C6H10N18O4 in P21/c / r²SCAN+rVV10 shifted to the HSE06 gap / 589 nm refractive index along an indicatrix axis inclined at 7° to a: 1.78 / n (E ∥ b, λ = 589 nm): 1.98 / refractive index (589 nm, nearly ⊥ ab plane): 2.00
Li2CaHfF8 in I-4, No. 82 / r²SCAN shifted to the HSE06 gap / n(E ⊥ c) at 589 nm: 1.49 / refractive index for 589 nm light polarised parallel to the c-axis: 1.50
Ca2CmSbO6 in Pc / r²SCAN shifted to the HSE06 gap / refractive index (589 nm, nearly ⊥ ab plane): 1.92 / n (E ∥ b, λ = 589 nm): 1.94 / 589 nm refractive index along an indicatrix axis inclined at 7° to a: 1.95
Hf2RhIrAs2 in Pm / r²SCAN shifted to the HSE06 gap / refractive index at 20° from [001] at a wavelength of 589 nm: 4.23 / 589 nm refractive index along an indicatrix axis inclined at 10° to a: 4.24 / n (E ∥ b, λ = 589 nm): 4.24
Na3CdIn3Br8 in R-3m, No. 166 / r²SCAN+rVV10 shifted to the HSE06 gap / n(E ⊥ c) at 589 nm: 2.06 / refractive index for 589 nm light polarised parallel to the c-axis: 2.14
Ti3V2W(PO4)6 in R3, No. 146 / r²SCAN+U shifted to the HSE06 gap / n(E ⊥ c) at 589 nm: 1.82 / refractive index for 589 nm light polarised parallel to the c-axis: 1.10
Rb2FeO4 in Pnma, No. 62 / r²SCAN+U shifted to the HSE06 gap / n_a(589 nm): 1.96 / n (E ∥ b, λ = 589 nm): 1.94 / refractive index for 589 nm light polarised parallel to the c-axis: 1.93
SnVF5 in Immm, No. 71 / r²SCAN+U shifted to the HSE06 gap / n_a(589 nm): 1.64 / n (E ∥ b, λ = 589 nm): 1.66 / refractive index for 589 nm light polarised parallel to the c-axis: 1.71
BiCu3O2(SeO3)2I in Pmmn / r²SCAN+rVV10 shifted to the HSE06 gap / n_a(589 nm): 2.39 / n (E ∥ b, λ = 589 nm): 2.31 / refractive index for 589 nm light polarised parallel to the c-axis: 2.20
GdSc3(BO3)4 in R32, No. 155 / r²SCAN shifted to the HSE06 gap / n(E ⊥ c) at 589 nm: 1.77 / refractive index for 589 nm light polarised parallel to the c-axis: 1.72
SrSnF4 in P4/mmm, No. 123 / r²SCAN shifted to the HSE06 gap / n(E ⊥ c) at 589 nm: 1.74 / refractive index for 589 nm light polarised parallel to the c-axis: 1.72
W3O8 in P2/c, No. 13 / r²SCAN+U shifted to the HSE06 gap / RI at 589 nm (almost normal to the bc plane): 2.53 / n (E ∥ b, λ = 589 nm): 2.63 / refractive index at 5° from [001] at a wavelength of 589 nm: 2.71
MgPtCl6 in C2/m, No. 12 / r²SCAN+rVV10 shifted to the HSE06 gap / n (E ∥ b, λ = 589 nm): 2.17 / 589 nm refractive index along an indicatrix axis inclined at 54° to a: 2.21 / refractive index at 34° from [001] at a wavelength of 589 nm: 2.28
RbIn5Br6 in C2/m, No. 12 / r²SCAN+rVV10 shifted to the HSE06 gap / n (E ∥ b, λ = 589 nm): 2.55 / refractive index at 16° from [001] at a wavelength of 589 nm: 2.57 / 589 nm refractive index along an indicatrix axis inclined at 35° to a: 2.58
K3NpPu3Te8 in R-3m, No. 166 / r²SCAN+rVV10 shifted to the HSE06 gap / n(E ⊥ c) at 589 nm: 3.31 / refractive index for 589 nm light polarised parallel to the c-axis: 2.49
PbS in I4/mmm / r²SCAN shifted to the HSE06 gap with spin–orbit coupling / n(E ⊥ c) at 589 nm: 4.43 / refractive index for 589 nm light polarised parallel to the c-axis: 3.37; vs lab value: PbS (Fm-3m): refractive index 4.3 (at 632 nm, 298 K), refractive index 4 (at 1000 nm)